Calculated properties

At the harmonic transition-state theory on r2SCAN+rVV10//rev-vdW-DF2 level, Ni(tmeda)Cl₂* + AlCl₃* → Ni(tmeda)Cl* + AlCl₄* on Al-terminated NiAl(100) (tmeda: tetramethylethylenediamine) (remark: the same calculation in rev-vdW-DF2 missed its lab check on barriers) shows a 200 °C forward rate constant per site at unit coverages, log10(k/s⁻¹) of 9.5, a 300 °C forward rate constant per site at unit coverages, log10(k/s⁻¹) of 10.0, a 400 °C forward rate constant per site at unit coverages, log10(k/s⁻¹) of 10.4 and a log10 kb (s⁻¹ per site, unit coverages) at 300 °C of 11.7.